1. Na2LiAg3C6 in R32: HSE06 ΔHf 0.38 eV/atom
2. PbSn4S2Se3 in Imm2, at 1 gigapascals: PBEsol average volume per atom 25.2 Å3/atom